First-principles data

Sr3Ni4O12 (space group P-6m2, No. 187) by r2SCAN+U → computed band gap 0.00 eV
NdPO4 (neodymium orthophosphate) (space group P21/c, No. 14) by DFT (r2SCAN) (remark: 4f moments left out) → net magnetic moment 0.00 μB per atom
Ir2MnAl (space group P4/mmm, No. 123) by DFT (r2SCAN) → magnetisation μ0M in r2SCAN 0.00 T
Ti4H (space group Pm-3m) by DFT (r2SCAN) → net magnetic moment 0.00 μB per atom